RPBE on rescaled r2SCAN geometries run on titanium monocarbide in Fm-3m, one He atom captured by the Ti monovacancy (remark: not checked against measurements; the lone vacancy reconstructs, with host C displaced off the lattice sites) finished: log10 of the vacancies per host atom needed to trap half of the He (100 °C) = -37.9, log10 of the vacancies per host atom needed to trap half of the He (400 °C) = -20.8, log10 of the vacancies per host atom needed to trap half of the He (800 °C) = -12.9
r2SCAN run on CoSi in P213, He trapped at a vacancy of Co (remark: not checked against measurements) finished: log10 of the vacancies per host atom needed to trap half of the He (100 °C) = -51.1, log10 of the vacancies per host atom needed to trap half of the He (400 °C) = -28.1, log10 of the vacancies per host atom needed to trap half of the He (800 °C) = -17.4